Computed values

Compound & Symmetry & System & Functional & Remark & Pair interaction energy E_int (negative values indicate attraction) [eV] \\
\hline
S1 Sc6 Se7 Y1 & Pmm2, No. 25 & dopants on mutually distant sites & AM05 & doubtful: it includes the strain energy of another functional's geometry & 0.242 \\